First-principles data

r2SCAN run on MgGa2TiO6 (R3) finished: largest longitudinal e = 0.80 C/m², largest longitudinal d = 5.3 pC/N, largest shear d = 12.1 pC/N, size of hydrostatic d = 0.7 pC/N, largest longitudinal g = 32.9 mV m/N, largest thickness coupling k2 = 1.2 %
r²SCAN+rVV10 run on RbSmS2 (R-3m) finished: highest phonon frequency = 289 cm-1, highest longitudinal phonon frequency at gamma = 289 cm-1, mean phonon frequency = 156 cm-1, Debye temperature of the mean phonon frequency = 298 K, widest phonon gap = 24 cm-1, zero point energy = 28.9 meV/atom
r2SCAN run on Ca2MgPN (P4/mmm) finished: volume = 18.6 Å³/atom
r2SCAN run on Mn3GaVSe8 (R3m), at 300 K (remark: metallic, and in good metals electrons carry most of the heat; the lattice part leaves out scattering by electrons, so may be too high) finished: lattice thermal conductivity within one 100 nm grain (a) = 1.1 W/(m K), lattice thermal conductivity within one 100 nm grain (b) = 1.1 W/(m K), lattice thermal conductivity within one 100 nm grain (c) = 1.2 W/(m K)
HSE06 + SOC run on Sr3GeO (Pnma), negative charge carriers (e⁻) finished: Seebeck coefficient at 600 K (doping 1e+18 per cm³) = -479 μV/K, Seebeck coefficient at 600 K (doping 1e+19 per cm³) = -290 μV/K, Seebeck coefficient at 600 K (doping 1e+20 per cm³) = -133 μV/K
r²SCAN+U run on Mn2ZrGe4O12 (P4/nbm) finished: rms displacement along one axis at 298 K (Mn) = 0.091 Å, rms displacement along one axis at 298 K (Zr) = 0.059 Å, rms displacement along one axis at 298 K (Ge) = 0.064 Å, rms displacement along one axis at 298 K (O) = 0.081 Å
r2SCAN run on FeCo2B (Pnma), at 600 K finished: frequency below which heat is carried in 100 nm grains (50%) = 110 cm-1, frequency below which heat is carried in 100 nm grains (90%) = 217 cm-1
r²SCAN+rVV10 run on Cu2ZnSnTe2Se2 (Fmm2) finished: mean phonon frequency (Cu) = 124 cm-1, mean phonon frequency (Zn) = 136 cm-1, mean phonon frequency (Sn) = 132 cm-1, mean phonon frequency (Te) = 119 cm-1, mean phonon frequency (Se) = 150 cm-1
HSE06 + SOC run on Zn2Ta2O7 (C2/m), negative charge carriers (e⁻) finished: Seebeck coefficient at 600 K (doping 1e+18 per cm³) = -632 μV/K, Seebeck coefficient at 600 K (doping 1e+19 per cm³) = -435 μV/K, Seebeck coefficient at 600 K (doping 1e+20 per cm³) = -242 μV/K, Seebeck coefficient at 600 K (doping 1e+21 per cm³) = -87 μV/K
HSE06 + SOC run on HgCdTe2 (Pmn2_1), negative charge carriers (e⁻) finished: Seebeck coefficient at 300 K (doping 1e+18 per cm³) = -130 μV/K, Seebeck coefficient at 300 K (doping 1e+19 per cm³) = -42 μV/K
r²SCAN + SOC run on LiNbWO6 (P-421m), holes finished: Seebeck coefficient at 600 K (doping 1e+18 per cm³) = 698 μV/K, Seebeck coefficient at 600 K (doping 1e+19 per cm³) = 499 μV/K, Seebeck coefficient at 600 K (doping 1e+20 per cm³) = 302 μV/K, Seebeck coefficient at 600 K (doping 1e+21 per cm³) = 114 μV/K
r²SCAN + SOC run on InOBr (Pmmn), holes finished: highest power factor over relaxation time (300 K) = 25 ×10¹⁰ W/(m K² s), highest power factor over relaxation time (600 K) = 48 ×10¹⁰ W/(m K² s), highest power factor over relaxation time (900 K) = 57 ×10¹⁰ W/(m K² s)
r²SCAN + SOC run on CuBO2 (I-42d) (remark: The undoped crystal's own electrons and holes change the coefficient by 10 μV/K or more up to 10¹⁹ per cm³ at 900 K, and the second set's often at heavier doping and lower temperature too. Those values, of which some even have their sign reversed, hang on the gap, and on giving electrons and holes the same relaxation time. r2SCAN usually makes a gap too narrow. HSE06 gives these bands a gap of 2.85 eV; The holes are so heavy that they may hop rather than move in bands, which the calculation assumes) finished: undoped Seebeck coefficient with scattering by density of states (900 K) = -545 μV/K
PBEsol + SOC run on TaRh3Al2 (P4/mmm) finished: highest phonon energy = 50 meV
r2SCAN run on stillwellite-type BaBPO5 finished: static permittivity = 7.8
r2SCAN run on SbP5 (Cm) finished: powder d = 282 pm/V, largest d with pump and harmonic polarised alike = 622 pm/V, Miller ratio = 0.208 pm/V
HSE06 + SOC run on GaOF (P41212), holes finished: Seebeck coefficient at 300 K (doping 1e+18 per cm³) = 666 μV/K, Seebeck coefficient at 300 K (doping 1e+19 per cm³) = 468 μV/K, Seebeck coefficient at 300 K (doping 1e+20 per cm³) = 275 μV/K, Seebeck coefficient at 300 K (doping 1e+21 per cm³) = 109 μV/K
r²SCAN + SOC run on PbSe2 (Pa-3), positive charge carriers (holes) (remark: The undoped crystal's own electrons and holes change the coefficient by 10 μV/K or more up to 10¹⁸ per cm³ at 300 K, up to 10¹⁹ at 600 K and up to 10¹⁹ at 900 K, and the second set's often at heavier doping and lower temperature too. Those values hang on the gap, and on giving electrons and holes the same relaxation time. r2SCAN usually makes a gap too narrow. HSE06 gives these bands a gap of 0.32 eV) finished: highest power factor over relaxation time (300 K) = 3.2 ×10¹⁰ W/(m K² s), highest power factor over relaxation time (600 K) = 11 ×10¹⁰ W/(m K² s), highest power factor over relaxation time (900 K) = 23 ×10¹⁰ W/(m K² s)
r2SCAN run on SrHg2In2 (I4/mmm) finished: superconducting temperature at other mu star (0.10) = 1.4 K, superconducting temperature at other mu star (0.16) = 0.61 K
r²SCAN+U run on NaDyNiWO6 (P2_1), T = 600 K finished: lattice thermal conductivity = 2.4 W/(m K), isotopically pure lattice thermal conductivity = 2.4 W/(m K), lattice thermal conductivity in 100 nm grains = 1.9 W/(m K), lattice thermal diffusivity = 0.70 mm²/s, isochoric heat capacity = 3.40 MJ/(m³ K), heat capacity weighted anharmonic linewidth percent of frequency = 5.4
r²SCAN+U run on K2Fe(SO4)F3 (Pbcn) finished: rms displacement at 298 K (S, a) = 0.133 Å, rms displacement at 298 K (S, b) = 0.097 Å, rms displacement at 298 K (S, c) = 0.109 Å, rms displacement at 298 K (O, a) = 0.163 Å, rms displacement at 298 K (O, b) = 0.138 Å, rms displacement at 298 K (O, c) = 0.138 Å
r²SCAN + SOC run on Cs2HgF4 (I4/mmm), positive charge carriers (holes) finished: Seebeck coefficient at 600 K (doping 1e+18 per cm³) = 734 μV/K, Seebeck coefficient at 600 K (doping 1e+19 per cm³) = 536 μV/K, Seebeck coefficient at 600 K (doping 1e+20 per cm³) = 344 μV/K, Seebeck coefficient at 600 K (doping 1e+21 per cm³) = 185 μV/K
r2SCAN run on Co2CrS4 (Imma) (remark: without LO-TO splitting) finished: top optical phonon = 395 cm-1
r2SCAN run on LiLaO2 (P2_1/c), T = 300 K finished: frequency below which heat is carried (50%) = 53 cm-1, frequency below which heat is carried (90%) = 271 cm-1
HSE06 + SOC run on SrMg2Sb2 (P-3m1) finished: undoped Seebeck coefficient with scattering by density of states (600 K) = 272 μV/K, undoped Seebeck coefficient with scattering by density of states (900 K) = 141 μV/K
HSE06 run on AgAu2PS4 (I222) finished: electronic permittivity = 6.23, refractive index = 2.50, birefringence = 0.353, reflectance below the gap = 0.183, electronic polarisability = 26.0 Å³ per formula unit
r²SCAN + SOC run on MgC2 (P42/mnm), holes finished: highest power factor over relaxation time (300 K) = 35 ×10¹⁰ W/(m K² s), highest power factor over relaxation time (600 K) = 77 ×10¹⁰ W/(m K² s), highest power factor over relaxation time (900 K) = 96 ×10¹⁰ W/(m K² s)
r2SCAN run on SrAg2P4O12 (P4/nbm), T = 300 K finished: lattice thermal conductivity (a) = 1.6 W/(m K), lattice thermal conductivity (b) = 1.6 W/(m K), lattice thermal conductivity (c) = 1.6 W/(m K)
r2SCAN run on KSbO3-type La3Ir3O11 (remark: may be too low, without LO-TO splitting) finished: highest phonon frequency = 642 cm-1
r2SCAN run on Ba3Er2Cu2PtO10 (C2/m), T = 300 K finished: cubic forces at classical thermal displacements percent of harmonic = 16, four phonon percent of heat carrying phonons scattering = 6, tunnelling percent of conductivity = 8
r²SCAN+rVV10 run on Cs2Hg3Se4 (Ibam) finished: mean phonon frequency (Cs) = 53 cm-1, mean phonon frequency (Hg) = 64 cm-1, mean phonon frequency (Se) = 124 cm-1
r²SCAN+rVV10 run on Ba6TeS5 (C2/m), T = 300 K finished: frequency below which heat is carried in 100 nm grains (50%) = 44 cm-1, frequency below which heat is carried in 100 nm grains (90%) = 95 cm-1